{"compound": "cleavage of the Ge–Ge bond in GeH(OH)2-GeH3 (Ge cluster model) by F⁻ in aqueous solution", "system": "3 additional explicit water molecules, 1 M etchant, associative mechanism", "method": "LC-ωPBE-D3(BJ)/SMD//B3LYP-D4", "remark": "this method missed its lab check", "reactant-complex free energy at 25 °C, referenced to the free reactants [kJ/mol]": 32.3, "free energy of intermediate 1 (adduct) at 25 °C with respect to the separated reactants [kJ/mol]": 53.7, "ΔG(separated reactants → TS2) for Ge–Ge bond cleavage at 25 °C [kJ/mol]": 132.9, "Gibbs free energy change at 25 °C from the separated reactants to the second intermediate, with the bond broken and a new group bonded to the central atom [kJ/mol]": 129.8, "TS3 free energy referenced to the free reactants (Ge-O bond making, 25 °C) [kJ/mol]": 135.3, "free-energy change for forming the third intermediate (cleaved bond, new group at the reaction centre) from the separated reactants at 25 °C [kJ/mol]": 129.1}
{"compound": "aqueous-phase silicon–nitrogen bond hydrolysis assisted by H3PO4 in silicon nitride modeled as the Si(NH2)3-NHSiH3 cluster", "system": "3 additional explicit water molecules, 1 M etchant, associative mechanism", "method": "ωB97M-V/SMD//B3LYP-D4", "remark": "this method missed its lab check", "reactant-complex free energy at 25 °C, referenced to the free reactants [kJ/mol]": -7.0, "G(TS1) − G(separated reactants) for Si–O formation at 25 °C [kJ/mol]": 5.1, "free energy of intermediate 1 (adduct) at 25 °C with respect to the separated reactants [kJ/mol]": -11.0, "Gibbs free energy change from the separated reactants to the second intermediate, an adduct, at 25 °C [kJ/mol]": 1.5, "ΔG(separated reactants → adduct IM3) at 25 °C [kJ/mol]": -61.9, "free energy ΔG of the fourth reaction intermediate referenced to infinitely separated reactants (adduct, 25 °C) [kJ/mol]": -41.0}